## tetragonal Cd2InNaS4 [I-42m]
mBEEF results
onset of strong absorption (10 per μm): 3.423 eV
reflectance at 589 nm: 16.14 %
refractive index at 589 nm: 2.343
extinction coefficient at 589 nm: 0.001
refractive index at 193 nm: 2.261
extinction coefficient at 193 nm: 1.401

## Rh2ZnGe [P4/mmm], Ir substituting for Rh, 1 in 16
PET-OMat-S (machine-learned potential) results
substitution energy: 0.6 eV

## tetragonal BrH4P [P4/nmm], 2D sheet, thickness of 2 layers
PBEsol+D3(BJ) results
ionization energy: 6.5 eV

## AsHf2SiTe2, neutral hafnium-on-tellurium antisite defect in a sheet, supercell of 54 atoms
AM05 results
remark: doubtful
work function: 4.0 eV